formula & symmetry & case & observed & method & remark & result \\
\hline
ZrSnSSe3 & Cm & sheet, 1 layer & - & HSE06@PBE & - & calculated VBM–CBM gap 1.60 eV \\
AuAg & R-3m & (10-10) surface, 4.2 Å film & - & EAM (force field) & - & E$_{surf}$ 1.10 J m-2 \\
ZrNiAl & P-62m & - & - & SevenNet-0 (machine-learned potential) & - & cell volume per atom 16.1 Å^3/atom \\
ReSTe & F$\bar{4}$3m & (0 0 1) surface plane, 10.2 Å slab & - & PBE & - & electron work function 4.63 eV \\
marcasite-type RuAs2 & Pnnm & Se substituting for As, 1 in 16 & - & PBEsol & - & a-axis lattice constant 5.432 Å; unit-cell edge length b 6.160 Å; c-axis lattice parameter 2.983 Å; average distance from the dopant site to its 4 nearest neighbors 2.479 Å; change in average atomic volume 0.376 % \\
BiSbSeTe$_{2}$ & Pm & atomically thin sheet, number of layers: 1 & - & r2SCAN+D3(BJ) & - & average nearest-neighbor distance 2.916 Å; thickness t measured between outermost atomic centres 7.569 Å; a-axis lattice constant 4.238 Å; unit-cell edge length b 7.331 Å \\
Zr4CuAuSe8 & F-43m & - & - & MACE-MPA-0 (machine-learned potential) & - & cell volume per atom 24.5 Å^3/atom \\
Sr4CaCl10 & Immm & neutral Ca-on-Sr antisite (site 2 of 2), 30-atom cell, from the pure elements & - & vdW-DF-cx & doubtful: it includes the strain energy of another functional's geometry & ΔE$_{f}$ 0.49 eV \\
GeSb$_{2}$Se$_{2}$Te$_{2}$ & R3m & - & - & PBEsol & doubtful: the gap is so narrow that the bands may be inverted & directionally averaged hole effective mass (harmonic mean) 0.154 m₀ \\
ordered Ge$_{0.4}$Si$_{0.6}$ & P$\bar{1}$ & aluminum incorporated on the silicon sublattice (next to 3 Ge and 1 Si), substituted fraction x = 1/18 & - & r2SCAN & doubtful: it includes the strain energy of another functional's geometry & substitution energy E$_{sub}$ 0.43 eV \\
AsPTe$_{3}$ & C2/m & - & - & r2SCAN+D3(BJ) & - & calculated minimum direct band gap 0.631 eV \\
Mo2Pt4NiSi5 & Pm & - & - & r2SCAN & - & formation energy per atom -0.48 eV per atom \\
Ga$_{2}$LiPd & Fm$\bar{3}$m & neutral palladium vacancy, pure-element reservoirs, 32-atom supercell & - & r2SCAN & - & ΔE$_{f}$ 2.36 eV \\
C$_{5}$MoNbSi$_{3}$ & Cm & - & - & r2SCAN+rVV10 & - & formation energy per atom 0.17 eV per atom \\
tetragonal diiron arsenide & P4/nmm & (1 0 0) surface plane, 3.7 Å slab & - & r2SCAN+rVV10 & - & near-Fermi-level density of states (DOS, window half-width ≈ 0.2 eV) 0.725 states/eV per atom; spin polarization near the Fermi level -5.65 %; largest on-site spin moment 2.841 μ_B \\
CaNi$_{2}$P$_{2}$ & I4/mmm & - & - & PBEsol & - & calculated VBM–CBM gap 0.00 eV \\
PdNiSi & P-62m & - & - & MACE-MPA-0 (machine-learned potential) & - & cell volume per atom 12.7 Å^3/atom \\
AsGa$_{3}$P$_{2}$ & I$\bar{4}$m2 & (1 0 0) surface plane, 5.8 Å slab & - & PBE & doubtful: it includes the strain energy of another functional's geometry & E$_{surf}$ 0.71 J m-2 \\
orthorhombic tungsten diphosphide & - & - & - & PBE & - & near-Fermi-level density of states (DOS, window half-width ≈ 0.2 eV) 0.180 states/eV per atom \\
cubic SrTiO3 & Pm-3m & - & band gap = 3.3 eV (cubic perovskite, indirect, approximate) & PBE0 & - & calculated widest band gap in the vicinity of the Fermi level 4.014 eV; calculated energy of the lowest unoccupied state relative to the highest occupied state 4.014 eV \\
HfZrO4 & I41/a & (110) surface, 5.4 Å film & - & MACE-MPA-0 (machine-learned potential) & - & E$_{surf}$ 1.47 J m-2 \\
ordered Zn$_{0.75}$Cd$_{0.25}$Cl$_{2}$ & R$\bar{3}$m & - & - & LDA & - & formation energy per atom -1.32 eV per atom \\
GaGe$_{2}$SbTe$_{5}$ & P3m1 & - & - & r2SCAN & - & near-Fermi-level density of states (DOS, window half-width ≈ 0.4 eV) 0.291 states/eV per atom \\
CdNaP & P6$_{3}$mc & neutral interstitial phosphorus, supercell of 24 atoms & - & r2SCAN & - & largest atomic shift in the host crystal 0.368 Å \\
SnGe2N4 & Imma & C substituting for N (next to 3 Ge and 1 Sn), 1 in 16 & - & PBEsol & - & total spin moment per cell 1 μ_B; largest on-site spin moment 0.298 μ_B \\
ordered Bi$_{2}$Se$_{0.5}$S$_{2.5}$ & Pm & atomically thin sheet, 3-layer & - & r2SCAN+D4 & doubtful & E$_{vac}$ − E$_{CBM}$ 5.07 eV \\
hcp yttrium & - & - & - & PBEsol & - & near-Fermi-level density of states (DOS, window half-width ≈ 0.4 eV) 1.654 states/eV per atom \\
ordered W$_{0.5}$Mo$_{0.5}$ & Cmmm & - & - & PBE & - & formation energy per atom 0.00 eV per atom \\
β-plumbous fluoride & - & (1 1 1) surface plane, 13.6 Å slab & - & PBEsol & - & E$_{surf}$ 0.23 J m-2 \\
rhombohedral diantimony triselenide & R$\bar{3}$m & atomically thin sheet, number of layers: 1 & bulk Sb2Se3 (orthorhombic, Pnma): smallest direct gap = 1.17 eV (298 K) & HSE06 & - & calculated minimum direct band gap 1.231 eV \\
S$_{3}$Se & Im$\bar{3}$m & - & - & MACE-MPA-0 (machine-learned potential) & - & cell volume per atom 18.8 Å^3/atom \\
Li$_{4}$NH (lithium nitride hydride) & I4$_{1}$/a & (0 0 1) surface plane, 9.8 Å slab & - & r2SCAN & - & slab thickness between the outermost nuclei 9.090 Å \\